| crystal | space group | theory | result |
|---|---|---|---|
| BeInGaSe4 | I-4 | r2SCAN | volume 24.1 Å³ per atom |
| SbAs | R3m | r2SCAN+D4 | formation energy -0.01 eV per atom |